First-principles data

Boltzmann transport with scattering in proportion to the density of states (r²SCAN's bands fitted to HSE06's, with spin-orbit coupling) predicts that cubic nickel diarsenide (temperature: 600, bands: hse06, doping: 21) has a Seebeck coefficient α with DOS-proportional scattering at an n-type doping level of 10²¹ cm⁻³ and 600 K of -11 μV K⁻¹ and a Seebeck coefficient at 600 K and a hole concentration of 10²¹ cm⁻³ with a scattering rate proportional to the density of states of 39 μV K⁻¹.
Boltzmann transport with scattering in proportion to the density of states (r²SCAN's bands fitted to HSE06's, with spin-orbit coupling) gives tetraarsenic trisulfide (As₄S₃) in R3m, no. 160 (temperature: 600, bands: hse06, doping: 21) a Seebeck coefficient α with DOS-proportional scattering at an n-type doping level of 10²¹ cm⁻³ and 600 K of -33 μV K⁻¹ and a Seebeck coefficient at 600 K and a hole concentration of 10²¹ cm⁻³ with a scattering rate proportional to the density of states of 91 μV K⁻¹.